Task: estimate the DFT-PBEsol result for ZrCuSn [#187].
Answer: lowest ω_opt(Γ) (< 0 if imaginary) 81.07 1/cm

Q: What does DFT-PBEsol give for NbPdSi [#189]?
A: The lowest ω_opt(Γ) (< 0 if imaginary) is 121.4 1/cm.